PBEsol predicts that RuCuAl2 (Fm-3m) has a density of states within about 0.2 eV of the Fermi energy of 0.399 states/eV per atom, an avg. Fermi velocity vF of 6.894 10⁵ m/s, a GH of 56.02 GPa, an E_Hill of 152.0 GPa, an elastic tensor component C11 of 201.1 GPa and an elastic tensor component C12 of 163.9 GPa.
PBEsol predicts that SnSi2 (P3m1) (+2.4% biaxial strain in the (0001) plane) has an energy relative to the unstrained structure of 11.94 meV/atom and an average in-plane stress (tensile positive) of 3.275 GPa.